DFT results

Ge2SiC (Cm) by MACE-MPA-0 (machine-learned potential) => average volume per atom 16.0 Å^3/atom